Calculated properties

When W in place of one Ti atom 0.2 Å below the TiN(100) surface is calculated with rev-vdW-DF2, the W height above the topmost atoms of the clean surface is -0.23 Å, the off-centre displacement of the tungsten atom is 0.06 Å, the W–N nearest-neighbour distance is 1.98 Å, the partial charge on W from Bader analysis is 1.64 e and the Δr_max (host atoms) is 0.07 Å.
We ran rev-vdW-DF2 on W-substituted IrSi(011) (Si-terminated, one Si → W, site depth 2.7 Å) (axes b < a < c) (remark: a whole plane shifted sideways, so it may depend on the slab's size) and found that its W height above the topmost atoms of the clean surface is -2.41 Å, its off-centre displacement of the tungsten atom is 0.26 Å, its W–Ir nearest-neighbour distance is 2.42 Å, its W–Si nearest-neighbour distance is 2.90 Å, its partial charge on W from Bader analysis is 1.24 e and its Δr_max (host atoms) is 0.47 Å.
When W in place of one Mo atom 1.7 Å below the Si-terminated hexagonal MoSi2(10-11) surface is calculated with rev-vdW-DF2, the W height above the topmost atoms of the clean surface is -1.68 Å, the off-centre displacement of the tungsten atom is 0.00 Å, the W–Si nearest-neighbour distance is 2.58 Å, the partial charge on W from Bader analysis is 0.18 e and the Δr_max (host atoms) is 0.02 Å.
When W_Al in CuAl2(001) (θ phase, Al termination, depth 4.7 Å) is calculated with rev-vdW-DF2, the W height above the topmost atoms of the clean surface is -4.73 Å, the off-centre displacement of the tungsten atom is 0.29 Å, the W–Al nearest-neighbour distance is 2.57 Å, the W–Cu nearest-neighbour distance is 2.69 Å, the partial charge on W from Bader analysis is -0.93 e and the Δr_max (host atoms) is 0.22 Å.
When a substitutional W impurity at a lattice site 3.8 Å beneath the (100) surface of Ir is calculated with rev-vdW-DF2 (remark: the real surface reconstructs, unlike this one), the W height above the topmost atoms of the clean surface is -3.78 Å, the off-centre displacement of the tungsten atom is 0.01 Å, the W–Ir nearest-neighbour distance is 2.70 Å, the partial charge on W from Bader analysis is 1.17 e and the Δr_max (host atoms) is 0.05 Å.
When one W atom filling a single Co vacancy 3.8 Å beneath the Co/Si-terminated (110) facet of CoSi2 is calculated with rev-vdW-DF2 (remark: metastable, as the impurity lies lower away from the site), the W height above the topmost atoms of the clean surface is -3.26 Å, the off-centre displacement of the tungsten atom is 0.53 Å, the W–Si nearest-neighbour distance is 2.49 Å, the partial charge on W from Bader analysis is -0.07 e and the Δr_max (host atoms) is 0.76 Å.
We ran rev-vdW-DF2 on W_Rh in the outermost atomic layer of Rh(110) and found that its W height above the topmost atoms of the clean surface is -0.10 Å, its off-centre displacement of the tungsten atom is 0.10 Å, its W–Rh nearest-neighbour distance is 2.48 Å, its partial charge on W from Bader analysis is 0.90 e and its Δr_max (host atoms) is 0.08 Å.
When the CsCl-type RuSi(110) slab with one W-for-Si substitution 2.1 Å below its Ru/Si-terminated surface is calculated with rev-vdW-DF2, the W height above the topmost atoms of the clean surface is -2.00 Å, the off-centre displacement of the tungsten atom is 0.11 Å, the W–Ru nearest-neighbour distance is 2.47 Å, the W–Si nearest-neighbour distance is 2.89 Å, the partial charge on W from Bader analysis is 0.98 e and the Δr_max (host atoms) is 0.13 Å.
We ran rev-vdW-DF2 on W_Nb in the outermost atomic layer of Nb(110) and found that its W height above the topmost atoms of the clean surface is -0.14 Å, its off-centre displacement of the tungsten atom is 0.14 Å, its W–Nb nearest-neighbour distance is 2.67 Å, its partial charge on W from Bader analysis is -0.73 e and its Δr_max (host atoms) is 0.06 Å.
We ran rev-vdW-DF2 on W replacing one Ni atom in the topmost atomic layer of the Ni-terminated (100) surface of δ-Ni2Si (axes b < a < c) (remark: run without spin, though it may be magnetic) and found that its W height above the topmost atoms of the clean surface is 0.19 Å, its off-centre displacement of the tungsten atom is 0.19 Å, its W–Si nearest-neighbour distance is 2.44 Å, its W–Ni nearest-neighbour distance is 2.54 Å, its partial charge on W from Bader analysis is 0.27 e and its Δr_max (host atoms) is 0.13 Å.
When W in place of one Ru atom 1.3 Å below the Al-terminated RuAl(100) surface is calculated with rev-vdW-DF2, the W height above the topmost atoms of the clean surface is -1.54 Å, the off-centre displacement of the tungsten atom is 0.29 Å, the W–Ru nearest-neighbour distance is 2.46 Å, the W–Al nearest-neighbour distance is 2.65 Å, the partial charge on W from Bader analysis is -0.86 e and the Δr_max (host atoms) is 0.29 Å.
When a substitutional W impurity at a lattice site 2.5 Å beneath the (111) surface of Mo is calculated with rev-vdW-DF2, the W height above the topmost atoms of the clean surface is -2.46 Å, the off-centre displacement of the tungsten atom is 0.01 Å, the W–Mo nearest-neighbour distance is 2.48 Å, the partial charge on W from Bader analysis is -0.01 e and the Δr_max (host atoms) is 0.03 Å.
When W in place of one Si atom 4.6 Å below the Si-terminated NiSi2(111) surface (W relaxes off the site) is calculated with rev-vdW-DF2, the W height above the topmost atoms of the clean surface is -2.23 Å, the off-centre displacement of the tungsten atom is 2.39 Å, the W–Si nearest-neighbour distance is 2.47 Å, the W–Ni nearest-neighbour distance is 2.73 Å, the partial charge on W from Bader analysis is 0.09 e and the Δr_max (host atoms) is 0.31 Å.